First-principles data

r²SCAN gives PtSi(001)/Si(001) interface with Al substituted for Si (incorporated dose: 0.84x10^14 at/cm2) (remark: an idealized interface; this method failed its lab check) an energy at the Si site in bulk PtSi relative to the main interface site of -0.13 eV.

HSE06 gives In substituting for Si at the β-Si3N4/Si(111) interface (incorporated dose: 1.95x10^14 at/cm2) (remark: energies inside the insulator are largely the cost of charging the slab; an idealized interface; this method failed its lab check) a ΔE vs. main interface site (Si site, Si interior) of 0.84 eV and a site energy w.r.t. the main interface site (substitutional, 1st Si atomic layer) of 0.00 eV.

r²SCAN predicts that magnesium occupying Ge or Si lattice sites at the interface of Si0.5Ge0.5 on (110)-oriented silicon (incorporated dose: 1.19x10^14 at/cm2) (remark: another sort of site lies lower; the alloy is an ordered stand-in) has an energy change on moving the impurity from the main interface site to the Si site in the first atomic layer of Si0.5Ge0.5 of 0.18 eV, a ΔE (substituting for Si in Si0.5Ge0.5 atomic layer 2, relative to the main interface site) of 0.00 eV, a ΔE (substituting for Ge in Si0.5Ge0.5 atomic layer 2, relative to the main interface site) of 0.02 eV, an energy at the Ge site in bulk Si0.5Ge0.5 relative to the main interface site of -0.03 eV and an energy at the Si site in bulk Si0.5Ge0.5 relative to the main interface site of -0.02 eV.

r²SCAN predicts that sulfur substituting for germanium at the Al(001)/Ge(001) interface (incorporated dose: 1.55x10^14 at/cm2) (remark: another sort of site lies lower; an idealized interface; this method failed its lab check) has a ΔE vs. main interface site (Al site, Al interior) of 0.68 eV.

r²SCAN predicts that substitutional Ga on the Si site at the Ti3SiC2(0001)/4H-SiC(0001) interface (incorporated dose: 3.05x10^14 at/cm2) (remark: a lone dopant may differ; an idealized interface; this method failed its lab check on Si and Ge) has an E(X_Si, interior of 4H-SiC) − E(X, main interface site) of 1.07 eV, a relative energy of the substitutional impurity on the Si site in the 5th atomic layer of 4H-SiC (main interface site = 0) of 0.74 eV, an energy relative to the main interface site for a dopant substituting for Si in the 3rd atomic layer of 4H-SiC of 0.28 eV, an energy of the impurity substituting for Si in the first atomic layer of 4H-SiC, relative to the main interface site of 0.00 eV and an energy at the Si site in bulk Ti3SiC2 relative to the main interface site of -1.24 eV.

r²SCAN gives Te incorporated on the As sublattice at the In0.25Ga0.75As-on-GaAs(001) interface (incorporated dose: 1.56x10^14 at/cm2) an energy at the As site in bulk GaAs relative to the main interface site of 0.08 eV, a ΔE vs. main interface site (As site, GaAs atomic layer 8) of 0.08 eV, an energy of the As-site substitutional defect in the fourth atomic layer on the GaAs side, relative to the primary interface site of 0.06 eV, a ΔE (substituting for As in GaAs atomic layer 2, relative to the main interface site) of 0.03 eV, an energy change on moving the impurity from the main interface site to the As site in the first atomic layer of In0.25Ga0.75As of 0.00 eV and an energy at the As site in bulk In0.25Ga0.75As relative to the main interface site of -0.06 eV.

HSE06 gives O_i at the WSi2(110)/Si(111) interface (incorporated dose: 1.95x10^14 at/cm2) (remark: another sort of site lies lower; the contact is strongly strained; an idealized interface; the same calculation in r2SCAN failed its lab check) a ΔE (interstitial in Si bulk minus main interface site) of 0.72 eV, a ΔE (substituting for Si in Si atomic layer 2, relative to the main interface site) of -0.40 eV, an energy of an interstitial at the interface relative to the main interface site of 0.00 eV and a relative energy of an interstitial in the bulk of WSi2 (main interface site as zero) of 5.17 eV.

r²SCAN gives Ge on (001) Si with Al substitution for either Ge or Si at the interface (incorporated dose: 1.69x10^14 at/cm2) a ΔE (substituting for Ge in Ge atomic layer 2, relative to the main interface site) of 0.00 eV and a ΔE vs. main interface site (Ge site, Ge interior) of -0.10 eV.

HSE06 predicts that NiSi(212)/Si(001) interface with Bi substituted for Si (incorporated dose: 1.69x10^14 at/cm2) (remark: the contact is strongly strained; a lone dopant may differ; an idealized interface; the same calculation in r2SCAN failed its lab check) has a ΔE vs. main interface site (Si site, Si interior) of 1.12 eV, an energy difference ΔE (substitutional site in the 3rd Si atomic plane minus main interfacial site) of 0.32 eV, a ΔE (substituting for Si in Si atomic layer 2, relative to the main interface site) of 0.15 eV, a site energy w.r.t. the main interface site (substitutional, 1st Si atomic layer) of 0.00 eV and an energy at the Si site in bulk NiSi relative to the main interface site of 1.65 eV.

HSE06 predicts that As in place of Si at the interface of NiSi2(111) on Si(111), type B (1.95×10¹⁴ per cm²) (remark: an idealized interface; the same calculation in r2SCAN failed its lab check) has a ΔE vs. main interface site (Si site, Si interior) of 0.58 eV, an energy difference ΔE (substitutional site in the 3rd Si atomic plane minus main interfacial site) of 0.28 eV, a ΔE (substituting for Si in Si atomic layer 2, relative to the main interface site) of 0.10 eV, a site energy w.r.t. the main interface site (substitutional, 1st Si atomic layer) of 0.00 eV and an energy at the Si site in bulk NiSi2 relative to the main interface site of 0.89 eV.

r²SCAN predicts that interfacial Ga_Si in the abrupt model of SiO2 on Si(001) (incorporated dose: 1.69x10^14 at/cm2) (remark: a nearly equal site gives another shift; energies inside the insulator are largely the cost of charging the slab; an idealized interface; this method failed its lab check) has a ΔE vs. main interface site (Si site, Si interior) of 0.08 eV, an energy change on moving the solute from the main interface site to a substitutional site in the 6th Si atomic layer of 0.04 eV, an energy difference ΔE (substitutional site in the 3rd Si atomic plane minus main interfacial site) of 0.00 eV, a ΔE (substituting for Si in Si atomic layer 2, relative to the main interface site) of 0.02 eV, a site energy w.r.t. the main interface site (substitutional, 1st Si atomic layer) of 0.87 eV and an energy at the Si site in bulk SiO2 relative to the main interface site of 4.61 eV.

r²SCAN gives nitrogen substituting for silicon at the Al(001)/Si(001) interface (incorporated dose: 1.69x10^14 at/cm2) (remark: another sort of site lies lower; the contact is strongly strained; a lone dopant may differ; an idealized interface; this method failed its lab check) a ΔE (interstitial in Al bulk minus main interface site) of 0.12 eV.

r²SCAN predicts that Sc3Si5(11-20)/Si(001) interface with Sb substituted for Si (incorporated dose: 1.12x10^14 at/cm2) (remark: an idealized interface; this method failed its lab check) has a ΔE vs. main interface site (Si site, Si interior) of 1.38 eV, an E(Si site, 7th Si atomic layer) − E(main interface site) of 1.33 eV, an energy difference ΔE (substitutional site in the 3rd Si atomic plane minus main interfacial site) of 1.14 eV, a site energy w.r.t. the main interface site (substitutional, 1st Si atomic layer) of 0.00 eV, an energy change on moving the impurity from the main interface site to the Si site in the first atomic layer of Sc3Si5 of 0.16 eV and an energy of the impurity replacing Si in the third atomic layer of Sc3Si5 with respect to the main interface site of 0.19 eV.

HSE06 gives S in place of Si at the interface of SiO2 on Si(111), abrupt model (1.95×10¹⁴ per cm²) (remark: another sort of site lies lower; energies inside the oxide are probably several eV too high; a lone dopant may differ; an idealized interface; this method failed its lab check) a ΔE vs. main interface site (Si site, Si interior) of 0.62 eV, a ΔE (substituting for Si in Si atomic layer 2, relative to the main interface site) of 0.00 eV, a ΔE(X_O, interface) vs. main interface site of -1.69 eV and an energy at the Si site in bulk SiO2 relative to the main interface site of 8.10 eV.

HSE06 gives H_i at the WSi2(110)/Si(111) interface (incorporated dose: 1.95x10^14 at/cm2) (remark: another sort of site lies lower; a nearly equal site gives another shift; the contact is strongly strained; a lone dopant may differ; an idealized interface; the same calculation in r2SCAN failed its lab check) a ΔE (interstitial in Si bulk minus main interface site) of 1.29 eV, a ΔE (substituting for Si in Si atomic layer 2, relative to the main interface site) of -0.90 eV, an energy of an interstitial at the interface relative to the main interface site of 0.00 eV and a relative energy of an interstitial in the bulk of WSi2 (main interface site as zero) of 1.19 eV.

HSE06 gives antimony replacing silicon at the interface between type-A NiSi2(111) and Si(111) (incorporated dose: 1.95x10^14 at/cm2) (remark: a nearly equal site gives another shift; a lone dopant may differ; an idealized interface; the same calculation in r2SCAN failed its lab check) a ΔE vs. main interface site (Si site, Si interior) of 0.71 eV, an energy difference ΔE (substitutional site in the 3rd Si atomic plane minus main interfacial site) of 0.43 eV, a site energy w.r.t. the main interface site (substitutional, 1st Si atomic layer) of 0.15 eV, an energy change on moving the impurity from the main interface site to the Si site in the first atomic layer of NiSi2 of 0.00 eV and an energy at the Si site in bulk NiSi2 relative to the main interface site of 1.31 eV.

HSE06 gives Te substituting for As at the Pt(001)/GaAs(001) interface (incorporated dose: 1.56x10^14 at/cm2) (remark: a lone dopant may differ; an idealized interface; the same calculation in r2SCAN failed its lab check on Si and Ge) an energy at the As site in bulk GaAs relative to the main interface site of 1.34 eV, an energy of the As-site substitutional defect in the fourth atomic layer on the GaAs side, relative to the primary interface site of 0.32 eV and a ΔE (substituting for As in GaAs atomic layer 2, relative to the main interface site) of 0.00 eV.

r²SCAN predicts that interfacial Al_Si in the abrupt model of SiO2 on Si(001) (incorporated dose: 1.69x10^14 at/cm2) (remark: energies inside the insulator are largely the cost of charging the slab; an idealized interface; this method failed its lab check) has a ΔE vs. main interface site (Si site, Si interior) of 1.18 eV, an energy change on moving the solute from the main interface site to a substitutional site in the 6th Si atomic layer of 1.13 eV, an energy difference ΔE (substitutional site in the 3rd Si atomic plane minus main interfacial site) of 1.10 eV, a site energy w.r.t. the main interface site (substitutional, 1st Si atomic layer) of 0.00 eV and an energy at the Si site in bulk SiO2 relative to the main interface site of 1.96 eV.

HSE06 gives PdSi(001)/Si(111) interface with Al substituted for Si (incorporated dose: 1.3x10^14 at/cm2) (remark: an idealized interface; the same calculation in r2SCAN failed its lab check) a ΔE vs. main interface site (Si site, Si interior) of 2.23 eV, an energy difference ΔE (substitutional site in the 3rd Si atomic plane minus main interfacial site) of 1.85 eV, an energy of the Si-site substitutional defect in the fourth atomic layer on the PdSi side, relative to the primary interface site of 0.00 eV and an energy at the Si site in bulk PdSi relative to the main interface site of 0.12 eV.

HSE06 predicts that B in place of Ge at the interface of GaAs on Ge(110) (1.46×10¹⁴ per cm²) has a ΔE vs. main interface site (Ge site, Ge interior) of -0.04 eV and a ΔE (substituting for Ge in Ge atomic layer 2, relative to the main interface site) of 0.00 eV.

r²SCAN predicts that P in place of Ge or Si at the interface of PtSi(110) on Si0.5Ge0.5(111) (1.25×10¹⁴ per cm²) (remark: a lone dopant may differ; an idealized interface; this method failed its lab check) has an energy at the Ge site in bulk Si0.5Ge0.5 relative to the main interface site of 1.18 eV, an energy at the Si site in bulk Si0.5Ge0.5 relative to the main interface site of 1.21 eV, an energy change on moving the dopant from the main interface site to the Ge site in the sixth atomic layer on the Si0.5Ge0.5 side of 0.92 eV, an energy of the impurity replacing Ge in the third atomic layer of Si0.5Ge0.5 with respect to the main interface site of 0.51 eV, an energy change on moving the impurity from the main interface site to the Si site in the first atomic layer of Si0.5Ge0.5 of 0.23 eV and an energy change on moving the impurity from the main interface site to the Ge site in the first atomic layer of Si0.5Ge0.5 of 0.31 eV.

r²SCAN predicts that O interstitial at the CoSi2(110)/Si(110) interface (incorporated dose: 1.59x10^14 at/cm2) (remark: the contact is strongly strained; an idealized interface; this method failed its lab check) has a ΔE (interstitial in Si bulk minus main interface site) of 0.07 eV, an energy of an interstitial at the interface relative to the main interface site of 0.00 eV, a relative energy of an interstitial in the bulk of CoSi2 (main interface site as zero) of 1.42 eV and an energy at the Co site in bulk CoSi2 relative to the main interface site of 1.37 eV.

r²SCAN predicts that P in place of Ge or Si at the interface of CoSi2(001) on Si0.5Ge0.5(001) (1.62×10¹⁴ per cm²) (remark: the contact is strongly strained; an idealized interface; this method failed its lab check) has an energy at the Si site in bulk Si0.5Ge0.5 relative to the main interface site of 1.19 eV, an energy at the Ge site in bulk Si0.5Ge0.5 relative to the main interface site of 1.10 eV, an energy at the Ge site in the seventh atomic layer of Si0.5Ge0.5 relative to the main interface site of 1.05 eV, an energy of the impurity replacing Si in the third atomic layer of Si0.5Ge0.5 with respect to the main interface site of 0.82 eV, an energy change on moving the impurity from the main interface site to the Si site in the first atomic layer of Si0.5Ge0.5 of 0.33 eV and an energy change on moving the impurity from the main interface site to the Ge site in the first atomic layer of Si0.5Ge0.5 of 0.26 eV.

r²SCAN predicts that Te substituting for Si at the type-B NiSi2(111)/Si(111) interface (incorporated dose: 1.95x10^14 at/cm2) (remark: an idealized interface; this method failed its lab check) has a ΔE vs. main interface site (Si site, Si interior) of 1.24 eV, an energy change on moving the solute from the main interface site to a substitutional site in the 6th Si atomic layer of 1.15 eV, an energy difference ΔE (substitutional site in the 3rd Si atomic plane minus main interfacial site) of 0.89 eV, a ΔE (substituting for Si in Si atomic layer 2, relative to the main interface site) of 0.71 eV, a site energy w.r.t. the main interface site (substitutional, 1st Si atomic layer) of 0.52 eV and an energy change on moving the impurity from the main interface site to the Si site in the first atomic layer of NiSi2 of 0.00 eV.

HSE06 predicts that NiGe(010)/Ge(001) junction with Ti replacing Ni at the interface (incorporated dose: 1.55x10^14 at/cm2) (remark: an idealized interface; the same calculation in r2SCAN failed its lab check) has a ΔE (substituting for Ni in NiGe atomic layer 2, relative to the main interface site) of 0.00 eV and an energy at the Ni site in bulk NiGe relative to the main interface site of 0.97 eV.

r²SCAN gives Si in place of Ga or In at the interface of In0.25Ga0.75As on GaAs(001) (1.56×10¹⁴ per cm²) an energy at the Ga site in bulk GaAs relative to the main interface site of 0.06 eV, an energy at the Ga site in the seventh atomic layer of GaAs relative to the main interface site of 0.05 eV, an energy of the impurity replacing Ga in the third atomic layer of GaAs with respect to the main interface site of 0.00 eV, an energy change on moving the impurity from the main interface site to the Ga site in the first atomic layer of GaAs of 0.02 eV, a ΔE (substituting for Ga in In0.25Ga0.75As atomic layer 2, relative to the main interface site) of 0.02 eV and an energy at the Ga site in bulk In0.25Ga0.75As relative to the main interface site of -0.03 eV.

r²SCAN gives NiSi0.5Ge0.5(10-1) contact on Si0.5Ge0.5(111) with S at the Ge or Si site of the interface (incorporated dose: 1.88x10^14 at/cm2) (remark: another sort of site lies lower; an idealized interface; this method failed its lab check) a relative energy of an interstitial in the bulk of Si0.5Ge0.5 (main interface site as zero) of 2.53 eV, an energy at the Ge site in bulk Si0.5Ge0.5 relative to the main interface site of 2.93 eV, an energy of the impurity replacing Ge in the third atomic layer of Si0.5Ge0.5 with respect to the main interface site of 2.24 eV, an energy change on moving the impurity from the main interface site to the Ge site in the first atomic layer of Si0.5Ge0.5 of 1.76 eV, a ΔE(X_Si, interface) vs. main interface site of 0.81 eV and an energy change on moving the impurity from the main interface site to the Ge site in the first atomic layer of NiSi0.5Ge0.5 of 0.00 eV.

r²SCAN predicts that PtSi(110) contact on Si0.5Ge0.5(111) with Bi at the Ge or Si site of the interface (incorporated dose: 1.25x10^14 at/cm2) (remark: a lone dopant may differ; an idealized interface; this method failed its lab check) has an energy at the Si site in bulk Si0.5Ge0.5 relative to the main interface site of 1.12 eV, an energy at the Ge site in bulk Si0.5Ge0.5 relative to the main interface site of 1.08 eV, an energy change on moving the dopant from the main interface site to the Si site in the sixth atomic layer on the Si0.5Ge0.5 side of 0.82 eV, an energy of the impurity replacing Si in the third atomic layer of Si0.5Ge0.5 with respect to the main interface site of 0.36 eV, a ΔE (substituting for Ge in Si0.5Ge0.5 atomic layer 2, relative to the main interface site) of 0.10 eV and a ΔE (substituting for Si in Si0.5Ge0.5 atomic layer 2, relative to the main interface site) of 0.07 eV.

r²SCAN gives TiN(001)/Si(001) interface with Ga substituted for Si (incorporated dose: 1.35x10^14 at/cm2) (remark: an idealized interface; this method failed its lab check) a ΔE vs. main interface site (Si site, Si interior) of 1.21 eV, an E(Si site, 7th Si atomic layer) − E(main interface site) of 1.16 eV, an energy difference ΔE (substitutional site in the 3rd Si atomic plane minus main interfacial site) of 0.69 eV, a ΔE (substituting for Si in Si atomic layer 2, relative to the main interface site) of 0.44 eV and a site energy w.r.t. the main interface site (substitutional, 1st Si atomic layer) of 0.00 eV.

r²SCAN predicts that CoSi(001)/Si(001) interface with B substituted for Si (incorporated dose: 1.35x10^14 at/cm2) (remark: the contact is strongly strained; an idealized interface; this method failed its lab check) has a ΔE vs. main interface site (Si site, Si interior) of 0.75 eV, an energy change on moving the solute from the main interface site to a substitutional site in the 6th Si atomic layer of 0.62 eV, an energy difference ΔE (substitutional site in the 3rd Si atomic plane minus main interfacial site) of 0.39 eV, a ΔE (substituting for Si in Si atomic layer 2, relative to the main interface site) of 0.08 eV, a site energy w.r.t. the main interface site (substitutional, 1st Si atomic layer) of 0.00 eV and an energy at the Si site in bulk CoSi relative to the main interface site of 1.19 eV.

r²SCAN predicts that WSi2(110)/Si(001) junction with Co replacing W at the interface (incorporated dose: 1.12x10^14 at/cm2) (remark: another sort of site lies lower; an idealized interface; this method failed its lab check) has a ΔE (interstitial in Si bulk minus main interface site) of 2.30 eV, an energy of an interstitial at the interface relative to the main interface site of -0.37 eV, a ΔE (substituting for W in WSi2 atomic layer 2, relative to the main interface site) of 0.00 eV and an energy at the W site in bulk WSi2 relative to the main interface site of 1.41 eV.

HSE06 gives Mg replacing Al, Ga or In at the interface of In0.5Al0.5As grown on (001) In0.5Ga0.5As (incorporated dose: 1.44x10^14 at/cm2) an energy at the Ga site in bulk In0.5Ga0.5As relative to the main interface site of -0.03 eV, an energy of the Ga-site substitutional defect in the fourth atomic layer on the In0.5Ga0.5As side, relative to the primary interface site of 0.00 eV, a ΔE (substituting for Ga in In0.5Ga0.5As atomic layer 2, relative to the main interface site) of 0.00 eV and an energy at the Al site in bulk In0.5Al0.5As relative to the main interface site of 0.11 eV.